Compound	Space group	Method	Remark	Static permittivity
Rb2CaMgSb2	P-4m2	PBEsol	doubtful	11.9